Calculated properties

DFT-r2SCAN gives LiRuRhSb (No. 129) a density of 9.61 g/cm³, an energy above competing phases of 55 meV/atom, a cohesive energy of 4.38 eV/atom and a states at Fermi level of 0.39 per eV per atom.
As measured, BaMgSi (P4/nmm) has a density of 3.76 g/cm³ (anti-PbFCl type, from cell volume, X-ray). DFT-PBE predicts that BaMgSi (No. 129) has a density of 3.70 g/cm³, an energy above competing phases of -87 meV/atom, a cohesive energy of 3.05 eV/atom and a states at Fermi level of 0.10 per eV per atom.
DFT-r2SCAN predicts that KFeO₂ (No. 33) has a density of 3.31 g/cm³ and a cohesive energy of 4.60 eV/atom.
DFT-PBE gives ordered In₀.₅Al₀.₅F₂ (No. 154) a density of 2.45 g/cm³, an energy above competing phases of 48 meV/atom and a cohesive energy of 4.59 eV/atom.
DFT-r2SCAN gives Na3TlSnSe4 (P-43m) a density of 3.67 g/cm³, an energy above competing phases of 88 meV/atom and a cohesive energy of 2.93 eV/atom.
DFT-r2SCAN gives Ti₂MoB₆ (No. 191) a density of 5.55 g/cm³, an energy above competing phases of 32 meV/atom, a cohesive energy of 6.65 eV/atom and a states at Fermi level of 0.30 per eV per atom.
As measured, Yb3Fe5O12 (Ia-3d) has a density of 7.06 g/cm³ (garnet, X-ray density). r²SCAN+U predicts that Yb₃Fe₅O₁₂ garnet has a density of 7.08 g/cm³ and an energy above competing phases of -1 meV/atom.
r²SCAN+rVV10 gives Ti₄Ta₅C₈O₂ (No. 164) a density of 9.67 g/cm³, a cohesive energy of 7.99 eV/atom and a states at Fermi level of 0.259 per eV per atom.
r²SCAN+rVV10 gives Y₃RhTe₄ (No. 38) a density of 5.91 g/cm³, an energy above competing phases of 58 meV/atom and a cohesive energy of 5.07 eV/atom.
r²SCAN+rVV10 predicts that Cs₃As (No. 225) has a density of 4.74 g/cm³, an energy above competing phases of 9 meV/atom and a cohesive energy of 1.80 eV/atom.
DFT-PBE predicts that Ca₃PbH₂ (No. 63) has a density of 4.03 g/cm³, an energy above competing phases of -33 meV/atom and a cohesive energy of 2.80 eV/atom.
DFT-PBE gives ZrPdSi (No. 62) a density of 7.53 g/cm³, an energy above competing phases of -151 meV/atom, a cohesive energy of 5.84 eV/atom and a states at Fermi level of 0.09 per eV per atom.
optB86b-vdW predicts that Bi4CdSe7 (P-3m1) has a density of 7.45 g/cm³ and an energy above competing phases of 4 meV/atom.
r²SCAN+rVV10 gives La₅Bi₃ (No. 193) a density of 8.06 g/cm³, an energy above competing phases of 12 meV/atom, a cohesive energy of 4.61 eV/atom and a states at Fermi level of 0.72 per eV per atom.
DFT-r2SCAN gives InBS3 (R-3c) a density of 3.74 g/cm³, an energy above competing phases of 78 meV/atom and a cohesive energy of 4.04 eV/atom.
DFT-r2SCAN predicts that MgNb₂H₆ (No. 166) has a density of 5.04 g/cm³, an energy above competing phases of -47 meV/atom, a cohesive energy of 3.49 eV/atom and a states at Fermi level of 0.05 per eV per atom.